Formula & Symmetry & Case & Functional & Electron work function [eV] \\
\hline
AuBe & Pm-3m & (111) surface & r2SCAN & 4.72 \\
Ba2PtAg & P21/m & (10-2) surface & r2SCAN & 2.33 \\
antifluorite Ir₂P & - & (100)-oriented surface & PBE & 5.10 \\
AcIr3B2 & C2/m & (10-1) surface & r2SCAN & 3.79 \\